DFT results

r²SCAN gives Li2Mg2GeO5 (P21) a net magnetization of 0.00 μB/atom.